{"formula": "amorphous indium gallium zinc oxide with an atomic ratio of In:Ga:Zn = 1:2:1", "case": "O atom (bonded to 1 In and 2 Ga; 2.89 Å from the defect) at an O vacancy (charge +2; the missing O was bonded to 2 Ga and 1 Zn; nearest metals Zn at 2.2 Å, Ga at 2.3 Å, Ga at 2.3 Å, Ga at 3.0 Å and Ga at 3.2 Å)", "xc": "HSE06 on r2SCAN geometries", "remark": "such values missed their lab check; a learned potential made the glass", "¹⁷O quadrupole coupling constant (C_Q) [MHz]": 6.73}
{"formula": "the reaction CH3CO* → CH2CO* + H* on Ir(211)", "xc": "harmonic transition-state theory on RPBE//rev-vdW-DF2", "decadic logarithm of the forward rate coefficient in s⁻¹ at 200 °C": 2.2, "decadic logarithm of the forward rate coefficient in s⁻¹ at 300 °C": 4.0, "decadic logarithm of the forward rate coefficient in s⁻¹ at 400 °C": 5.3, "log10(k_rev/s⁻¹) at 300 °C, per site at unit coverages": 3.8}
{"formula": "wurtzite GaN", "sg": "P63mc", "case": "Pt on Ga's site, net spin 3 μB at charge 0 and 2 μB at charge -1", "xc": "DD-r2SCAN", "remark": "such values missed their lab check", "ΔE_rel at q = 0, initial geometry q = -1 [eV]": 0.67, "Huang–Rhys factor on the q = 0 potential energy surface, starting from the q = -1 structure": 33, "energy of the effective phonon mode at charge 0, 1D configuration coordinate for the 0/-1 transition [meV]": 17, "ΔE_rel at q = -1, initial geometry q = 0 [eV]": 0.54, "Huang–Rhys factor on the q = -1 potential energy surface, starting from the q = 0 structure": 24, "energy of the effective phonon mode at charge -1, 1D configuration coordinate for the 0/-1 transition [meV]": 18}
{"formula": "gas-phase reaction GaCl2(OiPr) → GaCl(OiPr) + Cl", "xc": "a collision-limit estimate on ωB97M(2)//PBE0-D3(BJ)", "remark": "not checked against measurements", "log10 of the upper limit to the high-pressure-limit rate constant (s⁻¹) at 200 °C": -28.9, "log10 of the upper limit to the high-pressure-limit rate constant (s⁻¹) at 300 °C": -20.9, "log10 of the upper limit to the high-pressure-limit rate constant (s⁻¹) at 400 °C": -15.3}
{"formula": "gaseous Bi(OMe)3", "case": "name: trimethoxobismuth", "xc": "ωB97X-D3(BJ)", "bismuth–oxygen distance (centre to ligand) [Å]": 2.045, "O–Bi–O angle [degrees]": 97}
{"formula": "clean Cu(111)", "case": "reaction Ta(NMe2)5 → Ta(NMe2)4* + NMe2* (Ta(NMe2)5 = pentakis(dimethylamido)tantalum) at a full inhibitor layer of acetylacetone (enol) (bound by Hacac → C5H7O2* + ½ H2; 2.7 per nm²), 1.48 nm² cell, gas at 10 Pa", "xc": "transition-state theory on optB88-vdW//r2SCAN+rVV10", "remark": "not checked against measurements; a product has no bond to the surface, and might desorb; an unconfirmed saddle; the inhibitors move aside, over an unknown barrier; the product can fall back, so it assumes a further step that takes 1 s; with estimated vibrations", "log10 of net reaction events per site per second at 150 °C, disregarding competing reactions": -24.3, "log10 of net reaction events per site per second at 250 °C, disregarding competing reactions": -22.5, "log10 of net reaction events per site per second at 350 °C, disregarding competing reactions": -21.3}
{"formula": "wurtzite GaN with Zn on 4.17% of the cation sites and Sn on 4.17% of the cation sites", "case": "stress-free, one quasi-random Ga44Zn2Sn2N48 cell", "xc": "DFT (r2SCAN)", "remark": "not checked against measurements", "thickness-extensional coupling factor squared, k_t² [%]": 1.6}
{"formula": "a-Si3N4 with an areal density of 4.3 per nm² for NH2 and 4.3 per nm² for NH", "case": "reaction AcOH → OAc* + H* (by O-H scission, opening one of the surface's Si-N bonds; AcOH = acetic acid), 1.16 nm² cell", "xc": "r2SCAN+rVV10", "remark": "not checked against measurements; its edge-sharing tetrahedra may be unusually reactive; one patch of a glass that a learned potential made; the slab has a lower form", "energy of the adsorbed products relative to the separated reactants [eV]": -1.29}
{"formula": "elementary step cyclo[CH2CH2CH2CH2CH2CH2]* → cyclo[CH2CH2CH2CH2CH2CH]* + H* on the Ru(10-15) surface", "xc": "RPBE//rev-vdW-DF2", "transition-state energy referenced to the vapour-phase reactant [eV]": 1.01}
{"formula": "step in which adsorbed CHCHC(O)CHCHC and adsorbed O react to give adsorbed CCHCHC(O)CHC and adsorbed OH on Mo(110)", "xc": "rev-vdW-DF2", "remark": "not checked against measurements", "energy change of the surface reaction, each species adsorbed on its own [eV]": 0.90}
{"formula": "MnP-type RhSi", "xc": "RPBE", "percentage deviation of the relaxed volume from the rev-vdW-DF2 result [%]": 2.2}
{"formula": "gas-phase reaction Si(OMe)3(StBu) → Si(OMe)3(SH) + Me2C=CH2", "xc": "ωB97M-V//PBE0-D3(BJ)", "remark": "not checked against measurements", "one-step activation enthalpy at 298 K [kJ/mol]": 206.2, "one-step free-energy barrier, ΔG‡, at T = 298 K and p = 1 bar [kJ/mol]": 202, "one-step free-energy barrier, ΔG‡, at T = 500 K and p = 1 bar [kJ/mol]": 199, "one-step free-energy barrier, ΔG‡, at T = 700 K and p = 1 bar [kJ/mol]": 197}
{"formula": "a-SiO2 slab with 4.1 surface OH per nm²", "case": "reaction O-[C5H13O2Si]* + MoOCl4 → O-MoOCl3* + [C5H13O2Si]Cl at a full inhibitor layer of trimethoxy(propyl)silane (bound by Si(nPr)(OMe)3 + H* → SiC5H13O2* + CH4O; 2.8 per nm²), 1.45 nm² cell, gas at 10 Pa", "xc": "transition-state theory on HSE06-D3(BJ)//r2SCAN+rVV10", "remark": "not checked against measurements; one patch of a glass that a learned potential made; the slab has a lower form; with estimated vibrations", "Arrhenius activation energy at 400 °C, relative to the adsorbed state [eV]": 1.96, "log10 of the surface reaction rate constant relative to the adsorbed state, k in s⁻¹, T = 400 °C": -2.9, "log10 of the back-reaction rate constant in s⁻¹ at 400 °C": 2.0, "log10 of the reactive sticking probability at 400 °C": -16.0}
{"formula": "gaseous Zr(OMe)4(C2H4)", "xc": "PBE0-D3(BJ)", "shortest Zr-O bond length (center to ligand) [Å]": 1.922, "longest Zr–O distance from central atom to ligand [Å]": 1.932, "shortest Zr-C bond length (center to ligand) [Å]": 3.539, "longest Zr–C distance from central atom to ligand [Å]": 3.547, "IAO atomic charge at the Zr centre [e]": 1.61, "Bader partial charge on the Zr centre [e]": 2.65}
{"formula": "NiSi", "sg": "Pnma", "case": "MnP-type structure, axes b < a < c, in tension along [100], other stresses relaxed", "xc": "RPBE", "remark": "not well converged with the k-mesh, so an early peak may not be real", "true stress at 3.4% tensile strain [GPa]": 2.83, "true stress at 3.8% tensile strain [GPa]": 2.87, "true stress at 5% tensile strain [GPa]": 3.74, "true stress at 7.5% tensile strain [GPa]": 4.98}
{"formula": "gaseous VO2", "case": "name: vanadium dioxide", "xc": "PBE0-D3(BJ)//ωB97X-D3(BJ)", "remark": "not checked against measurements", "AEA [eV]": 1.99}
{"formula": "layered hexagonal (held flat) AlN with In on 33.3% of the cation sites", "case": "clamped to the wurtzite phase's (0001) plane at 0% biaxial strain, one quasi-random Al32In16N48 cell", "xc": "HSE06 on r2SCAN+rVV10 geometries", "remark": "not checked against measurements", "energy relative to the wurtzite film [meV per formula unit]": 517.5}
{"formula": "porous organosilicate glass (SiCOH) with a CH3:Si ratio of 2:3 (Si27C18O45H54 model)", "case": "one Ne atom, at one cell's bottleneck, centred 2.93 Å from the nearest atom of the undisturbed glass, closest contact Ne to H 2.93 Å", "xc": "transition-state theory on r2SCAN+rVV10", "remark": "not checked against measurements; the glass is a bond-switching model; may be far too high, as there is hardly a barrier; what the saddle joins is unconfirmed; a lower path may be missing; uncertain by an order of magnitude or more; a real film may be far more permeable", "log₁₀ gas permeability in mol·m/(m²·s·Pa), that cell, dilute limit, 25 °C": -11.6, "log₁₀ gas permeability in mol·m/(m²·s·Pa), that cell, dilute limit, 200 °C": -11.8, "log₁₀ gas permeability in mol·m/(m²·s·Pa), that cell, dilute limit, 400 °C": -11.9}
{"formula": "Al3Sc", "sg": "Pm-3m", "case": "Hf on Al's site at the superlattice intrinsic stacking fault on (111), with a shift of 1/3[-1-12]", "xc": "DFT (r2SCAN)", "remark": "not checked against measurements", "segregation energy at the site closest to the fault plane (negative = bound) [eV]": -0.143, "minimum segregation energy among sites near the fault, negative if attractive [eV]": -0.236, "change in fault energy per 1% of sites, estimated for a dilute random solid solution [mJ/m²]": -18.9}
{"formula": "clean W(110)", "case": "reaction Hf(OtBu)4 → Hf(OtBu)3* + OtBu* (Hf(OtBu)4 = tetrakis(tert-butoxo)hafnium) at a full inhibitor layer of 3-hexyne (bound by hexyne → C6H9* + ½ H2; 3.4 per nm²), less one molecule per cell,, 1.48 nm² cell, gas at 10 Pa", "xc": "transition-state theory on r2SCAN+rVV10", "remark": "not checked against measurements; with estimated vibrations", "log10 of the prefactor of the reaction from the adsorbed state in s⁻¹ at 250 °C": 9.8, "log10 of the surface reaction rate constant relative to the adsorbed state, k in s⁻¹, T = 250 °C": -14.0}
{"formula": "glassy GeO2", "case": "reaction Ge-O + H2 → Ge-H + H-O of one molecule with one Ge-O bond, at one 1.74 Å bond picked as typical, with the attacked Ge bonded to 4 O, and the leaving O to 2 Ge at an angle of 126° to the bond", "xc": "r2SCAN+rVV10", "remark": "not checked against measurements; a learned potential made the glass", "reactant complex energy with respect to the isolated molecule and the empty glass [eV]": -0.09}
{"formula": "o-HfO2", "sg": "Pca2_1, no. 29", "case": "V_O–V_O center, charge +1, spin 1/2, on the O site with 3 Hf at a mean 2.10 Å and the O site with 4 Hf at a mean 2.18 Å, about C1 symmetry, nucleus: Hf with 5 O at 2.03 to 2.22 Å, 3.85 Å from the atom with the most spin", "xc": "DD-PBE0 on HSE06 geometries", "remark": "the electron may be partly the host's own", "Voronoi spin population of the atom [electrons]": 0.152}
{"formula": "polar orthorhombic ZrO2 (space group 29) with cation-site Ba at 3.12% and compensating O vacancies on 1.56% of the O sublattice", "case": "(111) film at +2% biaxial strain, one quasi-random Zr31BaO63 cell, single domain, axis 1 the long one and 3 along the polarization as counted from fluorite", "xc": "r2SCAN+rVV10", "remark": "not checked against measurements", "C11 [GPa]": 283, "C22 [GPa]": 337, "C33 [GPa]": 344, "C23 [GPa]": 105, "C13 [GPa]": 76, "C12 [GPa]": 98}
{"formula": "a free-standing (01-11) film of 6 cation layers cut from hexagonal (P-3m1) La2O3", "case": "indexed on a 3.9 × 3.9 × 6.1 Å cell, 2×1 cell, with 3 HCl taken up on each face per 55 Å² cell", "xc": "LDA on r2SCAN+rVV10 geometries", "remark": "not checked against measurements; sensitive to the arrangement of H", "magnitude of the vacuum-level step across the film [eV]": 0.04}
{"formula": "solid Cu(C5H2F7N2)2 (C5H2F7N2 has SMILES N=C(C(F)=C([NH-])C(F)(F)F)C(F)(F)F)", "case": "molecular crystal, space group P-1, 4 formula units per primitive cell", "xc": "rev-vdW-DF2", "remark": "this method missed its lab check on differences between like compounds; this functional's sublimation energies depend on the pseudopotentials", "electronic sublimation energy (no vibrational corrections) [kJ/mol]": 117.7, "latent heat of sublimation at 298 K, estimated by subtracting 2RT from the static energy [kJ/mol]": 112.7, "energy required to separate the crystal into isolated molecules frozen at their crystal geometry [kJ/mol]": 126.7, "single-molecule energy change on optimisation in vacuo from the solid-state geometry [kJ/mol]": -9.1}
{"formula": "amorphous InGaZnO4 quenched at 270 K/ps", "case": "O atom (neighbours Zn at 1.91 Å (which has 4 O), Zn at 1.95 Å (3 O), Zn at 2.05 Å (4 O), In at 2.23 Å (5 O); 2.68 Å from the defect) at an O vacancy (charge 0; the missing O was bonded to 2 In, 1 Ga and 1 Zn; nearest metals Ga at 1.6 Å, In at 1.9 Å, Zn at 2.0 Å, In at 2.3 Å and In at 3.6 Å)", "xc": "DFT (r2SCAN)", "remark": "not checked against measurements; a learned potential made the glass; with the core hole its sign may differ", "O 1s BE shift (initial state only) vs. mean O BE of the defect-free film [eV]": 0.60, "O 1s binding energy shift in the initial-state approximation, relative to the same atom without the defect [eV]": 0.34}
{"formula": "carbon-doped oxide (SiCOH) with one CH3 per Si (amorphous Si22C22O33H66 model)", "case": "reaction Si-O + HF → Si-F + H-O of one molecule with one Si-O bond, at the bond with the lowest transition state found", "xc": "r2SCAN on r2SCAN+rVV10 geometries", "remark": "barely checked against measurements; the glass is a bond-switching model; probably about 0.2 eV too low, to judge by coupled cluster on molecules; a higher saddle may lie on the way", "barrier height from the molecule's lowest-energy configuration adjacent to the bond [eV]": 1.12}
{"formula": "gas-phase dissociative electron attachment e⁻ + SeH(OEt) → SeH⁻ + OEt", "xc": "ωB97M-V//ωB97X-D3(BJ)", "remark": "not checked against measurements; a structure keeps a stray imaginary mode", "thermochemical reaction threshold ΔE(0 K) [eV]": -0.01}
{"formula": "phosphosilicate glass (PSG) with P:Si = 1:8 (Si32P4O74 model)", "case": "one Kr atom", "xc": "rev-vdW-DF2 on r2SCAN+rVV10 geometries", "remark": "not checked against measurements; the glass is a bond-switching model", "median over 5 cells of the minimum solution energy (relative to the free gas, negative if bound) [eV]": -0.21}
{"formula": "clean 2×1-reconstructed Si(001) surface", "case": "band of the Ge-B stretch of BH2 bonded to two Ge (mixed with the skeletal bend at Ge bonded to B, Ge and two Si; the lower in wavenumber of 2 such; one mode per cell) at the reacting site after the step BH3(g) → BH2* + H* (at the two atoms of one dimer (bare Ge and bare Ge)), 2.4 nm² cell", "xc": "r2SCAN+rVV10", "remark": "the product may have lower forms", "average bond length for the stretching mode [Å]": 2.215, "longitudinal Cartesian force constant between the bonded atoms [eV/Å²]": 3.0, "proportion of the band due to the named motion [%]": 65}
{"formula": "splitting of Hf(OH)2F-OHf(OH)3 (HfO2 model cluster) at the Hf–O bond by H2O2 (its O–O bond remaining unbroken) under aqueous conditions", "case": "3 further explicit waters, etchant at 1 mol/L, a path on which the metal first binds the new group", "xc": "ωB97M-V/SMD//B3LYP-D4", "remark": "this method missed its lab check; includes the metal's uptake of water; the metal may hold too few waters; forms with a further bridge, which can be much lower, were left out", "complexation free energy at 25 °C (reactant complex minus separated reactants) [kJ/mol]": -59.2, "ΔG of the first intermediate (bond unbroken, new non-aqua ligand on the metal) vs. separated reactants at 25 °C [kJ/mol]": -80.8, "Gibbs energy of the 2nd intermediate with respect to the infinitely separated reactants at 25 °C (bond retained, new group other than water coordinated to the metal) [kJ/mol]": -120.0, "G(TS3, 2 H transfers) − ΣG(isolated reactants) at 25 °C [kJ/mol]": -62.4, "G(INT3) − G(separated reactants) at 25 °C with the bond intact and a new non-water group bound to the metal [kJ/mol]": -64.9, "Gibbs energy of the fourth intermediate relative to the separated reactants (with the bond whole and a new group other than water on the metal, 25 °C) [kJ/mol]": -65.1}
{"formula": "Al2Au", "sg": "Fm-3m, no. 225", "case": "fluorite-type structure, in tension along [100], other stresses relaxed", "xc": "DFT (r2SCAN)", "remark": "past the first instability in r2SCAN", "true stress at 17.5% tensile strain [GPa]": 12.7, "true stress at 20% tensile strain [GPa]": 14.6, "true stress at 22.5% tensile strain [GPa]": 16.3, "true stress at 25% tensile strain [GPa]": 17.7, "true stress at 27.5% tensile strain [GPa]": 18.9, "true stress at 30% tensile strain [GPa]": 20.0}